DFT results

[r²SCAN] Cs2SnO3 (Cmcm): net magnetization = 0.00 μB per atom